Computed values

Calculations on interstitial N$_{2}$ in amorphous Ga-Zn-O (Ga:Zn = 2:1) (Fermi level at the conduction band minimum, against N2 gas) with HISS (remark: a learned potential made the glass; not checked against measurements; without dispersion) yield a standard deviation of the defect formation energy over void-adjacent sites (q = 0) of 0.38 eV.

With HISS, we obtain for a-Ga$_{2}$O$_{3}$ containing one excess H2O as molecular water or two hydroxyls (Fermi level at the conduction band minimum, against water vapour) (remark: a learned potential made the glass; not checked against measurements, and a related check on crystals missed; without dispersion) a σ(E$_{f}$) over sites next to voids, two-hydroxyl form, q = 0 of 0.51 eV and a σ(E$_{f}$) over sites next to voids, molecular form, q = 0 of 0.47 eV.